crystal	space group	system	functional	remark	result
Mg$_2$InSbN$_4$	#31	Mn atom occupying a Sb lattice site	the study of a defect in HSE06 (with r²SCAN's lattice and size correction)	-	HSE06 donor charge transition level below the conduction band minimum 1.61 eV; distance of the deepest charge transition level from the closer band edge, calculated with HSE06 0.66 eV
PbSe	#63	In interstitial defect	a hydrogen-like model (on r²SCAN+rVV10's band mass)	a hydrogen-like estimate	HSE06 donor charge transition level below the conduction band minimum 0.00 eV
Ti$_3$Sn$_2$O$_{10}$	#35	S atom occupying a Sn lattice site	the study of a defect in HSE06 (with r²SCAN's lattice and size correction)	-	HSE06 donor charge transition level below the conduction band minimum 1.77 eV; distance of the deepest charge transition level from the closer band edge, calculated with HSE06 1.66 eV
BiSc3S6	P21/m	Mo on Sc's site	the study of a defect in HSE06 (with r²SCAN's lattice and size correction)	-	HSE06 donor charge transition level below the conduction band minimum 1.64 eV; distance of the deepest charge transition level from the closer band edge, calculated with HSE06 0.77 eV
CdIn$_2$SnAs$_4$	#121	Ge atom occupying an In lattice site	a hydrogen-like model (on r²SCAN's band mass)	a hydrogen-like estimate	HSE06 donor charge transition level below the conduction band minimum 0.00 eV; distance of the deepest charge transition level from the closer band edge, calculated with HSE06 0.00 eV
Cd5TeSe4	P3m1	Br on Te's site	a hydrogen-like model (on r²SCAN+rVV10's band mass)	a hydrogen-like estimate	HSE06 donor charge transition level below the conduction band minimum 0.02 eV; distance of the deepest charge transition level from the closer band edge, calculated with HSE06 0.02 eV
Hf7ZrO16	P-1	V on Zr's site	the study of a defect in HSE06 (with r²SCAN's lattice and size correction)	-	HSE06 donor charge transition level below the conduction band minimum 4.07 eV; acceptor transition level of the defect above the valence band maximum (HSE06) 2.31 eV; distance of the deepest charge transition level from the closer band edge, calculated with HSE06 2.31 eV
BaSr3Ti4O12	I4mm	Ta on Ti's site	a hydrogen-like model (on r²SCAN's band mass)	a hydrogen-like estimate	HSE06 donor charge transition level below the conduction band minimum 0.00 eV; distance of the deepest charge transition level from the closer band edge, calculated with HSE06 0.00 eV